Computed values

PBE0-D3(BJ)/SMD//B3LYP-D4 predicts that the reaction HCl + Sn(OH)$_2$(CH$_3$)(OSn(OH)$_2$(CH$_3$)) → SnCl(OH)$_2$(CH$_3$) + Sn(OH)$_3$(CH$_3$) in aqueous solution (1 mol dm⁻³ in pure water, undissociated forms, no explicit solvent) (remark: checked against only a few measurements) has a Gibbs energy of reaction at 25 °C of -80.1 kJ/mol. rev-vdW-DF2 gives Si on B's site beside a vacancy of N in free-standing monolayer h-BN a most stable charge with Fermi level in mid gap of 0.00 e. r2SCAN+rVV10//rev-vdW-DF2 predicts that the MoO/Mo(110) adsorption system (remark: the same calculation in rev-vdW-DF2 missed its lab check) has a formation energy (against Mo(s), H2O(g) and H2(g)) of -0.28 eV. transition-state theory with Eckart tunneling on ωB97M-V//ωB97X-D3(BJ) predicts that the vapor-phase reaction of Ir(acac)(CO)$_2$ with Si$_2$H$_6$ to form the oxidative-addition product Ir(SiH$_3$)$_2$(acac)(CO)$_2$ (acac: acetylacetonate) (remark: this method missed its lab check on rates; may be far slower at low pressure) has a log10 of the reaction probability per collision (100 °C, high-pressure limit) of -15.7, a log10 of the reaction probability per collision (200 °C, high-pressure limit) of -13.6, a log10 of the reaction probability per collision (300 °C, high-pressure limit) of -12.1 and a log10 of the reaction probability per collision (400 °C, high-pressure limit) of -11.1. r²SCAN gives an O atom (neighbours Zn at 1.96 Å (which has 3 O), In at 2.02 Å (5 O), In at 2.18 Å (6 O); 3.08 Å from the defect) at an O vacancy holding one H (charge +1; as H on metal; the missing O was bonded to 1 In and 3 Zn; nearest metals Zn at 1.9 Å, Zn at 2.0 Å, In at 2.0 Å, Zn at 2.8 Å and Zn at 3.3 Å) in amorphous InGaZnO$_4$ (remark: not checked against measurements; a learned potential made the glass; includes a lasting rearrangement of the glass; without the cell's charged background, about 0.2 eV higher per unit of positive charge; with the core hole its sign may differ) an initial-state O 1s binding-energy shift (relative to its element's mean in the defect-free film) of -0.07 eV and an initial-state O 1s binding-energy shift (relative to the same atom without the defect) of -0.36 eV. r²SCAN gives Al vacancy in Al8Mo3 (C2/m) (cell with β = 101°) (remark: not checked against measurements; the path runs obliquely to this direction) a migration volume (along c) of 2.1 Å³, a Vineyard attempt frequency (along c) of 9.5 THz and a magnitude of the saddle's imaginary frequency (along c) of 4.7 THz. ωB97M-V/C-PCM//B3LYP-D4 gives the aqueous cleavage of the Si-N bond of Si(NH2)3-NH2 (a cluster model of silicon nitride) by water (helped by acetic acid) (3 further explicit waters, etchant at 1 mol/L, associative path) (remark: this method missed its lab check) a Gibbs energy of the fourth intermediate relative to the separated reactants (adduct, 25 °C) of -46.3 kJ/mol, a Gibbs energy of the fifth intermediate relative to the separated reactants (adduct, 25 °C) of -46.6 kJ/mol, a Gibbs energy of the fourth transition state relative to the separated reactants (Si-N breaks, 25 °C) of -15.3 kJ/mol and a Gibbs energy of the product complex relative to the separated reactants (25 °C) of -88.6 kJ/mol. LAK with a full core hole on r2SCAN geometries gives an O atom (neighbours Zn at 1.86 Å (which has 4 O), In at 2.12 Å (5 O), In at 2.20 Å (6 O), Zn at 2.28 Å (5 O)) in amorphous In-Ga-Zn oxide (In:Ga:Zn = 5:1:3) (defect-free, quenched sample 1, 1 eV broadening, energy scale calibrated to ZnO's measured peak) (remark: such values missed their lab check; a learned potential made the glass) an onset of the O K-edge absorption (where the cross-section reaches 0.25 Mb) of 531.64 eV, a centroid of the O K-edge absorption (over 528 to 548 eV) of 538.50 eV, a peak energy of the O K-edge absorption (1st of 3 peaks) of 534.4 eV, a peak energy of the O K-edge absorption (2nd of 3 peaks) of 537.9 eV and a peak energy of the O K-edge absorption (3rd of 3 peaks) of 541.0 eV. HISS predicts that an O dangling bond (backed by one Si) with added H near the interface of SiO2 on Si(110) (in the amorphous SiO$_2$, 5.8 Å away from interface 1) (remark: one site in one model; shallow levels aren't counted; a lower structure may be missing) has a stable charge across the gap of Si of 0.00 e. ωB97M(2)//PBE0-D3(BJ) gives the gas-phase reaction [Lu(OMe)3]2 → 2 Lu(OMe)3 (remark: not checked against measurements) a dissociation enthalpy at 298 K of 287.2 kJ/mol. r2SCAN on r2SCAN+rVV10 geometries predicts that Ta-doped 2H-MoSe$_2$ (P63/mmc, 12.5% of Mo sites substituted, 2.0×10²¹ cm⁻³) (layered bulk, neutral dopants in a periodic supercell, undoped r2SCAN+rVV10 lattice parameters, without SOC) (remark: the same calculation in HSE06 missed its lab check; the sampled k-points may miss some valleys) has an optical effective mass (undoped host with as many holes in jellium) of 1.07 m_e and a unscreened plasma energy (undoped host with as many holes in jellium) of 1.61 eV. PBE0-D3(BJ) gives the gas-phase reaction TaMe2 → TaMe + Me (remark: a ground state's spin is unsure) a bond dissociation enthalpy at 298 K of 306.2 kJ/mol and a reaction entropy at 298 K and 1 bar of 135 J/(mol K). a mean-field microkinetic model on RPBE//rev-vdW-DF2 (worse than guessing on published processes) gives thermal ALD of RuSi on Ru/Si-terminated CsCl-type RuSi(110) from [RuCl2(CO)3]2, then SiCl4, then H2 (doses: 10 Pa for 2 s then 100 Pa for 10 s then 100 Pa for 10 s, with 5 s purges) (remark: this model missed its lab check; growth from the precursor alone may be false; the model has no sink for the precursor's carbon, so any that stays limits growth; unlimited, CVD-like growth from an endless supply of gas, off the film's composition) a net Ru growth per cycle (400 °C) of 11 atoms/nm² and a net Si growth per cycle (400 °C) of 0.00 atoms/nm². r2SCAN + T-matrix and Boltzmann transport gives Nb$_{\mathrm{Ga}}$ in β-gallium oxide (octahedral Ga site, +2 charge state, free-carrier scattering neglected, defect concentration 1×10²⁰ cm⁻³) (remark: this method missed its lab check on dopants that give free carriers; the defect's scattering is probably a little low) a mean phonon-defect scattering rate from the force-constant change alone (1.5 THz) of 3.2 ns⁻¹, a mean phonon-defect scattering rate from the force-constant change alone (2 THz) of 16 ns⁻¹, a mean phonon-defect scattering rate from the force-constant change alone (3 THz) of 110 ns⁻¹, a mean phonon-defect scattering rate from the force-constant change alone (4 THz) of 92 ns⁻¹ and a mean phonon-defect scattering rate from the force-constant change alone (6 THz) of 76 ns⁻¹. RPBE//rev-vdW-DF2 predicts that the P2/Ir(211) adsorption system (remark: the same calculation in rev-vdW-DF2 missed its lab check; a pose with a barely broken bond is lower; some starts fell apart, so it may be short-lived) has a formation energy (against PH3(g) and H2(g)) of -3.13 eV. r2SCAN-D4//ωB97X-D3(BJ) gives the gas-phase dissociative electron attachment e⁻ + AlCl2(OEt) → AlCl2⁻ + OEt (remark: not checked against measurements; a structure keeps a stray imaginary mode) a thermochemical threshold energy at 0 K of 2.43 eV. PBEsol ΔSCF on r2SCAN+rVV10 geometries predicts that an N atom (bonded to 2 C and Ti, and to Si of the surface) of intact adsorbed Ti(NMe2)4 on amorphous Si3N4 with 4.3 NH2 and 4.3 NH per nm² (coverage 0.86 per nm²) (remark: not checked against measurements; one small patch, and a learned potential made the glass; the surface is metastable, as it has a lower form; partly dissociated, with a bond stretched by over 18%; a bond of the surface opens) has a core-level N 1s binding-energy shift (relative to N bonded to 2 C and Ti in gaseous Ti(NMe2)4) of 0.50 eV. scalar-relativistic r2SCAN gives a pair of neutral K and Re atoms in vacuum (lowest-energy state found, separate α and β spatial orbitals) an expectation value of S² (0.7 Å apart) of 0.00, an expectation value of S² (0.8 Å apart) of 0.00, an expectation value of S² (0.9 Å apart) of 2.01, an expectation value of S² (1 Å apart) of 2.01, an expectation value of S² (1.1 Å apart) of 2.01 and an expectation value of S² (1.2 Å apart) of 2.01. DFT-LDA predicts that antipolar Pbca-ZrO$_2$ with 12.5% of the host cations replaced by titanium (relaxed lattice parameters and positions (zero stress), one Zr$_{28}$Ti$_4$O$_{64}$ SQS, no configurational averaging) (remark: not checked against measurements) has a calculated band gap (counting any defect levels) of 2.97 eV. LAK + Boltzmann transport with a constant mean free path predicts that MgRu$_2$Sc$_3$ (P4/mmm) (geometry optimized at the r²SCAN level) (remark: the same calculation in r2SCAN missed its lab check) has an ordinary weak-field Hall coefficient at 295 K (negative if electron-like) (field along a) of 4.78 ×10⁻¹⁰ m³/C, an ordinary weak-field Hall coefficient at 295 K (negative if electron-like) (field along c) of -0.142 ×10⁻¹⁰ m³/C and an ordinary weak-field Hall coefficient at 295 K (negative if electron-like) (averaged over directions) of 3.14 ×10⁻¹⁰ m³/C. r2SCAN+rVV10 predicts that Li adatom on free-standing 1H-MoSe$_2$ monolayer with a MoSe_6 vacancy, one Mo removed with all six nearest Se (remark: not checked against measurements; the top is a crossing of two electronic states; the empty opening is metastable; assumes that the spin changes freely; leaving the opening costs more; this method shows no barrier at that structure) has a barrier to pass through the sheet from where it lands of -0.02 eV. rev-vdW-DF2 predicts that CH$_2$C* → CHC* + H* on the Al-terminated Al$_3$Ta(110) surface (remark: this method missed its lab check) has an activation barrier from the adsorbed reactant of 1.28 eV. PBEsol (partly with r2SCAN force constants) + T-matrix and Boltzmann transport predicts that interstitial O in wurtzite AlN (P63mc) (charge +1, 1 unpaired electron, no free-carrier scattering, 1e20 defects/cm³) (remark: the same calculation in r2SCAN missed its lab check on dopants that give free carriers; the defect's scattering is probably a little low; leaves out scattering by the defect's spin or reorientation) has a mean phonon-defect scattering rate from the force-constant change alone (2 THz) of 0.51 ns⁻¹, a mean phonon-defect scattering rate from the force-constant change alone (3 THz) of 3.3 ns⁻¹, a mean phonon-defect scattering rate from the force-constant change alone (4 THz) of 17 ns⁻¹, a mean phonon-defect scattering rate from the force-constant change alone (6 THz) of 130 ns⁻¹, a mean phonon-defect scattering rate from the force-constant change alone (8 THz) of 98 ns⁻¹ and a mean phonon-defect scattering rate from the force-constant change alone (12 THz) of 47 ns⁻¹. binary-encounter-Bethe (BEB) theory on Hartree-Fock orbitals with an ωB97M-V threshold gives gaseous MoCl4I (name: tetrachloroiodomolybdenum) (remark: not checked against measurements; its ionization threshold is unsure; Hartree-Fock's electronic state may differ from DFT's) a total electron-impact ionization cross section at 70 eV of 20.3 Å², a total electron-impact ionization cross section at 100 eV of 19.5 Å², a total electron-impact ionization cross section at 200 eV of 15.1 Å², a total electron-impact ionization cross section at 500 eV of 8.66 Å² and a total electron-impact ionization cross section at 1000 eV of 5.21 Å².